DFT (r2SCAN) gives F6GaK2Li [#225] a mass density of 3.59 g/cm3, an energy relative to competing phases of -46 meV atom⁻¹ and an E_coh of 4.26 eV per atom. r²SCAN+rVV10 gives Br3CrK [#2] an atomic volume of 29.0 Å3/atom. DFT (PBE) predicts that Ag3CaMn4O12 [#204] has an atomic volume of 10.3 Å3/atom. DFT (PBEsol) gives AcBC2N2 [#11] an atomic volume of 13.1 Å3/atom. r²SCAN+U predicts that F9Mo2Rb3 [#160] has a largest local moment of 1.59 Bohr magnetons, a saturation magnetic polarisation Js of 0.00 T and an energy advantage of parallel spin alignment over the best alternative arrangement of -87 meV per magnetic atom. r²SCAN+rVV10 gives Co2I3Cl [P42nm] a net magnetization of 0.00 μ_B/atom. DFT (r2SCAN) predicts that Cu2Gd2H2In [#127] has an E_form of -0.46 eV per atom. DFT (r2SCAN) predicts that simple hexagonal Sn has a net magnetization of 0.00 μ_B/atom. DFT (r2SCAN) gives WMoPt2 [Pmm2] (no spin) an atomic volume of 15.2 Å3/atom. DFT (r2SCAN) predicts that AuLiO2 [#12] has an E_form of -0.94 eV per atom. hybrid DFT (HSE06) gives Mg2RuH4 [Cmcm] a theoretical VBM–CBM gap of 1.63 eV. r²SCAN+rVV10 predicts that RhSiY [#129] has an atomic volume of 18.6 Å3/atom.